DFT results

Q: What does r²SCAN+rVV10 give for KPd2Br5 (C2/c)?
A: The mass density is 4.81 g/cc, the signed distance to the hull of all other phases (positive above) is 67 meV/atom and the E_coh is 2.89 eV/atom.